Computed values

* CdAg2O4 in I41/a, #88: MACE-MPA-0 (machine-learned potential) elastic stiffness coefficient c44 31.05 GPa, Poisson's ratio from the Hill-averaged bulk and shear moduli 0.332, polycrystalline longitudinal sound velocity 4.426 km s⁻¹, polycrystalline shear wave velocity 2.219 km s⁻¹, elastic Debye temperature θD 315.3 K
* Sc2TeSe in R3m, #160: PET-OMAD-S (machine-learned potential) elastic stiffness coefficient c44 61.25 GPa, Poisson's ratio from the Hill-averaged bulk and shear moduli 0.246
* Mg2NiAg in P4/mmm: PET-OMat-S (machine-learned potential) elastic stiffness coefficient c44 54.38 GPa, Poisson's ratio from the Hill-averaged bulk and shear moduli 0.329, polycrystalline longitudinal sound velocity 4.501 km s⁻¹, polycrystalline shear wave velocity 2.270 km s⁻¹, elastic Debye temperature θD 299.3 K
* TiAgCuMgS4 in I-4, #82: PET-OMat-S+D3(BJ) (machine-learned potential) elastic stiffness coefficient c44 17.54 GPa, highest zone-center phonon frequency of the computed cell 415.8 cm⁻¹, ΔH_mix relative to MgAg2TiS4 (I-4) and MgCu2TiS4 (I-4) 0.290 meV atom⁻¹, Poisson's ratio from the Hill-averaged bulk and shear moduli 0.411, polycrystalline longitudinal sound velocity 4.912 km s⁻¹, polycrystalline shear wave velocity 1.909 km s⁻¹
* Ni2PtCo3 in I41/amd, #141: PET-OMat-S (machine-learned potential) elastic stiffness coefficient c44 135.3 GPa, Poisson's ratio from the Hill-averaged bulk and shear moduli 0.265, polycrystalline longitudinal sound velocity 5.038 km s⁻¹, polycrystalline shear wave velocity 2.848 km s⁻¹, elastic Debye temperature θD 415.3 K
* CoOsBaO6 in P312, #149: PBEsol elastic stiffness coefficient c44 33.68 GPa, largest atomic spin magnetic moment 0.431 μB, Poisson's ratio from the Hill-averaged bulk and shear moduli 0.328, polycrystalline longitudinal sound velocity 4.894 km s⁻¹, polycrystalline shear wave velocity 2.476 km s⁻¹, elastic Debye temperature θD 344.3 K
* WVGeSi3 in P4mm, #99: MACE-MPA-0 (machine-learned potential) elastic stiffness coefficient c44 137.1 GPa, Poisson's ratio from the Hill-averaged bulk and shear moduli 0.227, polycrystalline longitudinal sound velocity 7.046 km s⁻¹, polycrystalline shear wave velocity 4.190 km s⁻¹, elastic Debye temperature θD 579.2 K
* Ag2CuAl2 in R3m: SevenNet-l3i5 (machine-learned potential) elastic stiffness coefficient c44 25.05 GPa, Poisson's ratio from the Hill-averaged bulk and shear moduli 0.370, polycrystalline longitudinal sound velocity 4.311 km s⁻¹, polycrystalline shear wave velocity 1.959 km s⁻¹, elastic Debye temperature θD 260.7 K
* GaMn2W in P4/mmm, #123: r2SCAN (remark: doubtful) elastic stiffness coefficient c44 90.20 GPa, Poisson's ratio from the Hill-averaged bulk and shear moduli 0.300, polycrystalline longitudinal sound velocity 4.591 km s⁻¹, polycrystalline shear wave velocity 2.456 km s⁻¹, elastic Debye temperature θD 336.4 K
* RhCaSiN in P4/nmm, #129: MACE-MPA-0 (machine-learned potential) elastic stiffness coefficient c44 53.45 GPa, Poisson's ratio from the Hill-averaged bulk and shear moduli 0.303, polycrystalline longitudinal sound velocity 5.978 km s⁻¹, polycrystalline shear wave velocity 3.178 km s⁻¹, elastic Debye temperature θD 421.9 K
* SiBiTe3 in P-31m, #162: BEEF-vdW elastic stiffness coefficient c44 2.53 GPa, Poisson's ratio from the Hill-averaged bulk and shear moduli 0.248
* Co4Pd3 in P3m1: MACE-MPA-0 (machine-learned potential) elastic stiffness coefficient c44 60.64 GPa, Poisson's ratio from the Hill-averaged bulk and shear moduli 0.313